1. exchange reaction Hf(C₂H₅)F₃(g) + Zn(C₂H₅)₂(g) → Hf(C₂H₅)₂F₂(g) + Zn(C₂H₅)F(g): PBE0-D3(BJ)//ωB97X-D3(BJ) (remark: not checked against measurements) ΔHr(T = 298 K) 110.7 kJ mol⁻¹
2. (La, Ta):ZrO₂, antipolar orthorhombic Pbca, La/(all cations) = 6.25%, Ta/(all cations) = 6.25%, epitaxially strained to the (001) plane of the polar phase at +2% biaxial strain, in its own lowest-energy orientation, single Zr₂₈La₂Ta₂O₆₄ SQS: r²SCAN+rVV10 ECN(O) 3.3, average bond length lav of O 2.159 Å
3. zinc-blende GaAs in F-43m, Ga on As's site next to a vacancy of As, net spin 1 μB at charge 0 and 0 μB at charge -1, in a metastable form at charge -1: HISS (remark: such values missed their lab check) Eem for electron capture at q = 0 (vertical, if radiative) 0.75 eV, E_opt (vertical), electron photoionization to the conduction band from charge -1 1.28 eV, vertical luminescence energy for valence-band hole capture, initial defect charge -1 0.43 eV, Franck-Condon photoionization energy for hole release from charge 0 0.97 eV
4. cubic In₂O₃, La substitutional on In (La_In), In(C2) site, q = +2, without phonon-carrier scattering, n_def = 1e20 cm⁻³: PBEsol (partly with r²SCAN force constants) + T-matrix and Boltzmann transport (remark: the same calculation in r2SCAN missed its lab check on dopants that give free carriers; the defect's scattering is probably a little low; rough, as an atom is too loosely held to be harmonic) lattice thermal conductivity at 300 K with a boundary scattering length of 20 nm 2.84 W m-1 K-1, lattice thermal conductivity at 300 K with a boundary scattering length of 100 nm 3.93 W m-1 K-1, lattice thermal conductivity at 300 K with a boundary scattering length of 1000 nm 5.60 W m-1 K-1
5. reaction Al(acac)(CH3)2* → Al(CH3)2* + acac* on Al/Cu-terminated η2-CuAl(001) (axes b < c < a), acac: acetylacetonate: optB88-vdW//rev-vdW-DF2 (remark: the same calculation in rev-vdW-DF2 missed its lab check; only an estimate, as no saddle converged) forward barrier Ea,fwd, referenced to the adsorbed reactant 1.46 eV, TS energy vs. gas-phase reactant -0.97 eV
6. monoclinic Ga₂O₃, Mg–Ga defect pair (Mg_Ga–Gaᵢ), charge +1, spin 1/2, on the Ga site with 6 O at a mean 2.00 Å, about C1 symmetry, nucleus: O with 2 Ga at 1.82 Å and 1 Mg at 2.05 Å, 2.92 Å from the atom with the most spin: DD-PBE0 on HSE06 geometries (remark: this charge is never the stable one) isotropic part of the ¹⁷O hyperfine tensor -79.1 MHz, anisotropic part b of the ¹⁷O hyperfine interaction (A∥ = a_iso + 2b) -14.5 MHz, ¹⁷O quadrupolar coupling constant CQ 4.84 MHz, atomic spin population (Voronoi partitioning) 0.092 electrons
7. amorphous In-Ga-Zn oxide (In:Ga:Zn = 5:1:6), O atom (bonded to 2 In and 2 Zn; 3.54 Å from the defect) at an O vacancy holding one H (charge -1; as H on metal; the missing O was bonded to 2 In and 1 Ga; nearest metals Ga at 1.6 Å, In at 1.7 Å, In at 2.4 Å, Zn at 3.3 Å and Zn at 3.7 Å): r²SCAN (remark: such values missed their lab check; a learned potential made the glass; it may ionize in a larger cell; metals trap two of the electrons, and in HSE06 such forms are almost never as stable as charge +1) oxygen-17 quadrupolar coupling C_Q 2.73 MHz, quadrupolar asymmetry 0.36
8. in-plane In diffusion at the Cu(111)/TiN(111) coincidence interface (N-terminated TiN), 4:3 lattice match, 30° rotation, strains of -2.4% and -2.4% in TiN: RPBE (remark: the same calculation in r2SCAN missed its lab check; an idealized interface) E(substitutional In) − E(most stable In state there) 0.10 eV, relative energy of the substitutional In–vacancy pair on Cu sites, referenced to the most stable In state there 0.00 eV
9. amorphous InGaZnO4 of low density (5.53 g/cm³), Ga atom (neighbours O at 1.82, 1.84 and 1.96 Å; nearest metal Zn at 2.72 Å; 1.62 Å from the defect) with the most spin in its sphere at an O vacancy with one H 2.3 Å away (charge 0; as H on metal; the missing O was bonded to 1 Ga and 2 Zn; the metals nearest to the vacant site are Ga at 1.6 Å, Zn at 2.0 Å, Zn at 2.7 Å, Ga at 3.0 Å and Ga at 3.7 Å): HSE06 on r²SCAN geometries (remark: not checked against measurements; a learned potential made the glass; the structure isn't a minimum in HSE06; it may ionize in a larger cell; this method's Ga and In couplings were 30 to 70% too small in two measured radicals; the isotropic part lacks core polarization; this form is never the stable one in HSE06) ⁶⁹Ga Fermi-contact hyperfine constant 2512 MHz, ⁶⁹Ga hyperfine tensor principal component with the smallest absolute value 2439 MHz, ⁶⁹Ga hyperfine principal value (intermediate in magnitude) 2440 MHz, largest-magnitude ⁶⁹Ga A-tensor principal component 2655 MHz
10. monolayer WS₂ with an adsorbed Nb_4 cluster, most stable structure located, not reacted with the substrate: PBEsol (remark: the same calculation in r2SCAN+rVV10 missed its lab check; the intact adatom is only metastable) −E_form per atom of the adsorbed cluster, relative to isolated adatoms (positive = stable) 2.33 eV, dissociation energy for loss of one atom as an isolated adatom 3.00 eV
11. zircon-type O₄SiZr, Ru substitutional on Si (Ru_Si): DD-RSH-CAM r_min(Ru–O), charge state q = +3 1.68 Å, off-center distance of the Ru dopant, charge state +3 0.38 Å, r_min(Ru–O), charge state q = +2 1.71 Å, off-center distance of the Ru dopant, charge state +2 0.21 Å, r_min(Ru–O), charge state q = +1 1.78 Å, off-center distance of the Ru dopant, charge state +1 0.00 Å
12. (CH₃)₃CNH₂(ads) → (CH₃)₃CNH(ads) + H(ads) on Mo(110) at a Cl precoverage of 8.0 nm⁻², 1.12 nm² of surface per periodic cell: rev-vdW-DF2 (remark: this method missed its lab check on clean surfaces' barriers; the layer rearranges into a higher form than its reference, and a lower one may exist) forward barrier Ea,fwd, referenced to the adsorbed reactant 1.16 eV, TS energy vs. gas-phase reactant 0.79 eV, change in apparent activation energy relative to the clean surface, both measured from the gas phase 1.46 eV
13. unfunctionalized NiAl(110), ordered monolayer of the thiol C12H23F3S (R-SH → RS* + ½ H2, R = 12,12,12-trifluorododecyl): r²SCAN+rVV10 on rev-vdW-DF2 geometries (remark: not checked against measurements; a small difference, which magnifies errors) reaction energy per additional molecule as coverage goes from 2.89 to 3.46 nm⁻² (negative if favourable) -1.9 eV, reaction energy per additional molecule as coverage goes from 3.46 to 4.33 nm⁻² (negative if favourable) -2.1 eV
14. Ru(Me-amd)(CO)2 adsorbed on Ru(10-15) precovered with 17.7 Si per nm², 1.69 nm² cell, Me-amd: N,N'-dimethylacetamidinate: RPBE//rev-vdW-DF2 (remark: the same calculation in rev-vdW-DF2 missed its lab check on clean surfaces; the surface itself rearranges; the layer rearranges into a lower form than its reference; the layer is metastable) formation energy referenced to solid Ru and gas-phase CH₄, NH₃, H₂O and H₂ 7.82 eV, E_ads − E_ads(clean surface), positive if weaker 0.56 eV
15. Ge(001)–GeO₂ interface, O atom (bonded to 1 H at 1.00 Å and 2 Ge at 1.85 to 1.93 Å; bonded to the added H; 1.7 Å into the amorphous GeO2 from the interface) at interstitial H (charge +1; 1.7 Å into the amorphous GeO2 from the interface) in a stack: PBEsol ΔSCF on HSE06 geometries (remark: atoms' shifts narrowly missed their lab check; one small model of the interface) ΔEB(O 1s) referenced to the average line position inside the a-GeO₂ layer without the defect 1.78 eV, initial-state contribution to the O 1s core-level shift relative to the mean line position inside defect-free amorphous GeO₂ 1.99 eV, core-hole relaxation contribution to the O 1s chemical shift vs. the defect-free a-GeO₂ interior average -0.21 eV
16. bare CoSi2(111), ending in a Si-Co-Si trilayer, ordered monolayer of the amine C18H39N (R-NH2 → RNH2*, R = octadecyl): rev-vdW-DF2 (remark: not checked against measurements; a small difference, which magnifies errors; at one density or more, not every molecule is bonded to the surface) reaction energy per additional molecule as coverage goes from 3.28 to 4.10 nm⁻² (negative if favourable) -1.6 eV, reaction energy per additional molecule as coverage goes from 4.10 to 5.47 nm⁻² (negative if favourable) 2.8 eV